Simulation summary

Formula; Symmetry; System; Method; Remark; Result
Cu; Fm-3m, #225; Te on a lattice site; PBEsol + defect scattering theory; -; Δρ_0/c in the dilute limit 7.06 μΩ cm per at.%
α-cristobalite SiO2(101) with 4.9 single silanols per nm²; -; band of the C-H stretch of CH bonded to two C and Hf (8 modes per cell) at the reacting site after the step O-H* + Hf(MeCp)2Me(OMe) → O-Hf(MeCp)2(OMe)* + CH4, 1.6 nm² cell; rev-vdW-DF2; the product may have lower forms; average length of the stretching bonds 1.089 Å
anatase (TiO2); -; substitutional Cu impurity at the Ti site, charge 0, spin 3/2, about C2v symmetry, nucleus: O with 3 Ti at 1.92 to 2.00 Å, 3.83 Å from the atom with the most spin, mean of 4 alike; HSE06; a lower, rearranged state exists; "¹⁷O principal hyperfine coupling constant (smallest in magnitude) -0.51 MHz; oxygen-17 hyperfine interaction tensor eigenvalue with the middle absolute value -0.66 MHz; ¹⁷O principal hyperfine coupling constant (largest in magnitude) -6.90 MHz; core contribution to the ¹⁷O Fermi contact term 1.71 MHz"
[RuF(H2O)5]2+ in water; -; oct., spin mult. 2; ωB97M-V/SMD//B3LYP-D4 with 12 explicit outer waters; -; total intrinsic atomic orbital (IAO) charge on the outer waters 0.78 e
Ni2Al3; P-3m1, #164; random distribution of Al on the Ni sublattice, 3.0 defects per 100 lattice sites, i.e. 8% of the Ni sublattice; PBEsol; -; "smallest nearest-neighbour separation between nickel atoms 2.66 Å; shortest Ni–Al distance 2.30 Å; smallest nearest-neighbour separation between aluminum atoms 2.48 Å"
Al_4 on fully CH3-terminated Si(111) (one CH3 on each top Si atom); -; lowest-energy structure found, unreacted with the surface; HSE06+D3(BJ)//r²SCAN+rVV10; the same calculation in r2SCAN+rVV10 missed its lab check; "E_b/n relative to isolated adatoms (positive = attractive) 1.31 eV; energy released per atom on forming the adsorbed cluster from free gas-phase atoms (positive if exothermic) 1.66 eV; fragmentation energy into adsorbed clusters of 2 and 2 atoms 2.26 eV"
polar orthorhombic (Pca21) Hf0.75Zr0.25O2 with Al on 12.5% of the cation sites and compensating vacancies on 3.12% of the O sites; -; stress-free, one quasi-random Hf21Zr7Al4O62 cell, single domain, axis 1 the long one and 3 along the polarization as counted from fluorite; LDA; not checked against measurements; "elastic modulus C44 80 GPa; elastic modulus C55 55 GPa; elastic modulus C66 102 GPa"
NH2/NH-terminated β-Si3N4(0001) (6.0 NH2 nm⁻², 6.0 NH nm⁻²); -; band of the antisymmetric C-H stretch of CH3 bonded to C (6 modes per cell) at the reacting site after the step N-H* + Hf(NEtMe)4 → N-Hf(NEtMe)3* + HNEtMe, 1.5 nm² supercell; PBEsol; "not checked against measurements; the product may have lower forms; rough, from few k-points"; infrared intensity per cell, sum of the two in-plane polarizations 150 km/mol
amorphous ternary oxide containing indium and zinc in a mole ratio of 1 to 1; -; "Zn atom (bonded to 4 O; 2.71 Å from the defect) at an O vacancy holding one H (charge +1; as H on metal; the missing O was bonded to 1 In and 3 Zn; nearest metals Zn at 1.9 Å, Zn at 2.0 Å, Zn at 2.1 Å, Zn at 2.7 Å and In at 3.0 Å)"; LAK on r²SCAN geometries; "such values missed their lab check; a learned potential made the glass; includes a lasting rearrangement of the glass; the sign means little, as η is near 1"; C_Q (e²qQ/h) of ⁶⁷Zn -19.8 MHz
hydrogenated amorphous silicon carbonitride (a-SiCN:H, 39 at.% H, Si36N22C28H54 cell); -; reaction Si-H + HF → Si-F + H2 of one molecule with one Si-H bond, at one 1.5 Å bond picked for a low product, with the attacked Si bonded to 1 H, 2 N and 1 C, and the leaving H to 1 Si; r²SCAN+rVV10; "barely checked against measurements; the glass is a bond-switching model; probably about 0.2 eV too low, to judge by coupled cluster on molecules"; "TS energy (relative to the isolated molecule and bare glass) 0.98 eV; reaction barrier measured from the molecule's most stable state beside the bond 1.38 eV"
an isolated pair of neutral H and B atoms; -; lowest electronic state found, relative to the separate atoms; scalar-relativistic PBE0; not checked against measurements; "pair interaction energy at an interatomic distance of 0.6 Å 11.23 eV; pair interaction energy at an interatomic distance of 0.7 Å 4.584 eV; pair interaction energy at an interatomic distance of 0.8 Å 0.729 eV; pair interaction energy at an interatomic distance of 0.9 Å -1.472 eV; pair interaction energy at an interatomic distance of 1 Å -2.674 eV"
L10 TiAl(111) with a flat, clean surface; -; primitive surface unit cell; LAK + Boltzmann transport; the same calculation in r2SCAN missed its lab check on pure metals; "1 − p, with p the Fuchs specularity parameter (0 for specular reflection) 0.813; resistivity increase due to surface scattering times film thickness, per surface, for thick films, averaged over the direction of current flow 14.82 μΩ cm nm; dρ/d(1/t) per surface in the thick-film limit, J ∥ [1-10] 12.06 μΩ cm nm; dρ/d(1/t) per surface in the thick-film limit, J ∥ [11-2] 17.57 μΩ cm nm; unrelaxed 1 − p, with p the Fuchs specularity parameter (0 for specular reflection) 0.792; dρ/d(1/t) per surface in the thick-film limit for specularity parameter p = 0 18.22 μΩ cm nm"
amorphous InGaZnO4 (cooled at 270 K/ps); -; "O atom (bonded to 2 In and 2 Zn; 3.45 Å from the defect) at interstitial H (charge -1; as H on metal; nearest metals Ga at 1.6 Å, Zn at 2.5 Å, Zn at 2.8 Å, Ga at 3.1 Å and Ga at 3.2 Å)"; r2SCAN; "not checked against measurements; a learned potential made the glass; usually not the lowest form at this charge; without the cell's charged background, about 0.2 eV higher per unit of positive charge; with the core hole its sign may differ"; "initial-state O 1s binding energy relative to the average for oxygen in the defect-free film -0.03 eV; O 1s binding energy shift in the initial-state approximation, relative to the same atom without the defect -0.08 eV"
SiCl4 on clean β-Ga2O3(010); -; not dissociated, surface concentration 0.73E14 cm-2; HSE06-D3//r²SCAN+rVV10; "not checked against measurements; the surface is metastable, as it has a lower form; at best metastable, as a reacted form is lower in r2SCAN+rVV10"; adsorption energy (negative if bound) -2.28 eV
reaction Ir(cyclo[CCH2CH2CHCHCH2CH2CH])(MeCp)* → Ir(MeCp)* + cyclo[CCH2CH2CHCHCH2CH2CH]* on Ir(111) precovered with 5.0 O per nm²; -; 1.61 nm² surface supercell; rev-vdW-DF2; this method puts whole depositions too far uphill; reaction energy relative to isolated adsorbed species, without coadsorbate interactions -0.26 eV
amorphous InGaZnO_x (In/Ga/Zn molar ratio 2/1/1); -; "H atom (neighbours Ga at 1.90 Å (which has 4 O), In at 2.01 Å (6 O); nearest O at 2.42 and 2.50 Å) at interstitial H (charge -1; as H on metal; nearest metals Ga at 1.9 Å, In at 2.0 Å, Zn at 2.5 Å, In at 3.0 Å and In at 3.1 Å)"; LAK on r²SCAN geometries; "such values missed their lab check, which had only other elements; a learned potential made the glass; usually not the lowest form at this charge"; "²H QCC (C_Q) 0.032 MHz; electric-field-gradient (EFG) asymmetry η 0.69"
single Cu atom on free-standing graphene with a C monovacancy; -; -; HSE06+rVV10 on r²SCAN+rVV10 geometries; the same calculation in r2SCAN+rVV10 missed its lab check; "binding energy at the most stable site, relative to the free atom (positive = bound) 3.40 eV; energy of the transition state for crossing the sheet, with the free atom as zero -2.33 eV; lowest-energy-site energy with respect to an adatom on the pristine monolayer -3.14 eV; energy at the through-sheet saddle point with respect to an adatom on the defect-free sheet -2.07 eV"
Mo_4 cluster on the clean α-Al2O3(0001) surface; -; adsorption only, no surface reaction; PBEsol; "the same calculation in r2SCAN+rVV10 missed its lab check; the flat form isn't level"; energy of the heaped or upright form less the flat-lying form 0.02 eV
fragmentation of adsorbed Co(CO)3(NO) into Co(CO)2(NO) and CO adspecies on Si-terminated CoSi2(111); -; -; harmonic transition-state theory on r²SCAN+rVV10//rev-vdW-DF2; "the same calculation in rev-vdW-DF2 missed its lab check on barriers; the saddle is mainly another motion than the bond's breaking; a reactant or product has no intact minimum"; "log10 of the forward rate constant in s⁻¹ at 200 °C 6.4; log10 of the forward rate constant in s⁻¹ at 300 °C 7.4; log10 of the forward rate constant in s⁻¹ at 400 °C 8.1; log₁₀ of the surface reaction probability per collision from the gas phase at 300 °C -5.7"
TiSi2; Fddd, #70; substitutional Mn impurity at the Ti site, a shortest, b intermediate, c longest; PBEsol; "not checked against measurements; it's magnetic in only some functionals"; "E_f − E_f,min for Mn sites, Ti-rich limit bounded by zero native defect formation energy 0.30 eV; E_f − E_f,min for Mn sites, Si-rich limit bounded by zero native defect formation energy 0.00 eV; ΔE_f relative to the most stable Mn site (midpoint chemical potentials) 0.00 eV"
BiBr3(s); -; 4 formula units per primitive cell of the P21/c molecular crystal; rev-vdW-DF2; "this method missed its lab check on differences between like compounds; melting and decomposition are ignored; the crystal's bond lengths may be wrong, to judge by measurements; the molecule's bonding changes as it leaves the crystal; this functional's sublimation energies depend on the pseudopotentials"; "decimal logarithm of the saturated vapour pressure in Pa at 25 °C -7.0; decimal logarithm of the saturated vapour pressure in Pa at 200 °C 1.1; decimal logarithm of the saturated vapour pressure in Pa at 250 °C 2.3; decimal logarithm of the saturated vapour pressure in Pa at 300 °C 3.4; sublimation temperature at 1 Torr vapor pressure 514 K"
Pca2₁ Hf0.5Zr0.5O2 with 12.5% C on the cation sites; -; zero stress, single Hf14Zr14C4O64 SQS, single domain, axis 1 ∥ long axis, axis 3 ∥ P (fluorite reference); r²SCAN+rVV10; not checked against measurements; "piezoelectric constant e31 -0.20 C/m2; piezoelectric constant e32 -1.18 C/m2; piezoelectric constant e15 -0.09 C/m2; piezoelectric constant e24 0.52 C/m2"
bare monoclinic HfO2(-111); -; reaction AlMe3 → AlMe2* + Me* (dissociative adsorption), 1.31 nm² cell; RPBE//r²SCAN+rVV10; not checked against measurements; "initial-state adsorption energy ΔE_ads (negative if energetically favourable) -0.86 eV; reaction energy relative to the separated reactants -0.31 eV"
clean TiN(100); -; tricarbonyl(trimethylenemethane)ruthenium adsorbed, 1.16 nm² surface unit cell; transition-state theory on rev-vdW-DF2//r²SCAN+rVV10; not checked against measurements; "Arrhenius E_a for molecular desorption at 250 °C 0.98 eV; decadic logarithm of the molecular desorption rate constant in s⁻¹ at 150 °C 7.6; decadic logarithm of the molecular desorption rate constant in s⁻¹ at 250 °C 9.9; decadic logarithm of the molecular desorption rate constant in s⁻¹ at 350 °C 11.4; decadic logarithm of the molecular desorption rate constant in s⁻¹ at 450 °C 12.4"
GeAsSe; Pnna, #52; substitutional Sb impurity at the Se site; HSE06; not checked against measurements; "max. stable charge state q 1 e; lower limit of the stable charge states -1 e"
the gas-phase dissociative electron attachment e⁻ + LuCl3 → LuCl2 + Cl⁻; -; -; B2GP-PLYP-D3(BJ)//ωB97X-D3(BJ); not checked against measurements; reaction threshold energy from thermochemistry at 0 K 1.62 eV
wurtzite ZnO; P63mc; N on O's site, net spin 2 μB at charge +3 and 1 μB at charge +2; HISS + one-dimensional multiphonon theory with HSE06 coupling; "one charge is never the lowest (negative U); the repulsion is overstated; such values missed their lab check badly, and real capture can be far faster"; direct multiphonon hole capture cross-section at 300 K, charge state +2 1.9e-20 cm²
one gallium atom on a suspended hexagonal BN single layer with a four-atom nanopore centred on a missing N site, its three neighbours also missing; -; -; rev-vdW-DF2 on r²SCAN+rVV10 geometries; the same calculation in r2SCAN+rVV10 missed its lab check; "binding energy at the most stable site, relative to the free atom (positive = bound) 5.26 eV; lowest-energy-site energy with respect to an adatom on the pristine monolayer -4.95 eV"
bare Mo(110) surface; -; inhibitor layer of benzenethiol (bound by PhSH → C6H5* + S* + ½ H2), 1.54 nm² surface unit cell; RPBE//r²SCAN+rVV10; "r2SCAN+rVV10 missed its lab check on layers' densities and losses; the first product reacted further; this form may be reached only by further steps"; "coverage-dependent reaction energy per added molecule (0 to 0.7 molecules per nm²) -3.48 eV; coverage-dependent reaction energy per added molecule (0.7 to 1.3 molecules per nm²) -3.37 eV; coverage-dependent reaction energy per added molecule (1.3 to 2 molecules per nm²) -2.05 eV; coverage-dependent reaction energy per added molecule (2 to 2.6 molecules per nm²) -1.10 eV"
the reaction AlH(N(CH3)3)* → Al(N(CH3)3)* + H* on Pt(111); -; -; harmonic transition-state theory on r²SCAN+rVV10//rev-vdW-DF2; "the same calculation in rev-vdW-DF2 missed its lab check on barriers; the saddle is mainly another motion than the bond's breaking"; log10 of the backward rate constant in site⁻¹ s⁻¹ at 300 °C and unit coverages 4.2
aqueous cleavage of the B-N bond of B(NH2)(OH)-NHB(NH2)2 (a cluster model of boron nitride) by F⁻; -; 3 additional explicit water molecules, 1 M etchant, associative mechanism; ωB97M-V/SMD//B3LYP-D4; "this method missed its lab check; the change with temperature is unreliable"; "Gibbs free energy barrier at 80 °C (largest rise from the reactants or any preceding minimum) 104.7 kJ mol⁻¹; log10 of the Eyring rate constant per bond (s⁻¹) at 80 °C and 1 M etchant -2.6"
w-GaN:Sc with Sc at 8.33% of cation sites; -; film orientation (0001), +2% biaxial strain, single quasi-random Ga44Sc4N48 supercell, mono-domain; LDA; not checked against measurements; "piezoelectric constant e33 1.38 C/m2; piezoelectric constant e31 -0.33 C/m2; piezoelectric constant e15 -0.21 C/m2; e31,eff of a substrate-clamped thin film -0.77 C/m2"